First-principles data

When a-InGaZnO4:F_i (at a site where it rests at charge -1 as a fluoride ion, with F bonded to Zn at 1.98 Å, In at 2.23 Å, Zn at 2.36 Å, Zn at 2.39 Å, Fermi level at the conduction band minimum, against ½F2) is calculated with HSE06 (remark: a learned potential made the glass; not checked against measurements; one site in one model; includes a lasting rearrangement of the glass), the E_form, charge state -1 is -3.35 eV.

We ran RPBE//rev-vdW-DF2 on adsorbed NH2 on Mo(110) with preadsorbed C6H6 at 1.7 per nm² (in-plane cell area 1.75 nm²) (remark: the same calculation in rev-vdW-DF2 missed its lab check on clean surfaces) and found that its energy of formation from NH3(g) and H2(g) is -0.47 eV.

We ran r2SCAN+rVV10//rev-vdW-DF2 on CH3CC adsorbed on the Ru(10-15) surface (remark: the same calculation in rev-vdW-DF2 missed its lab check) and found that its energy of formation from CH4(g) and H2(g) is 1.93 eV.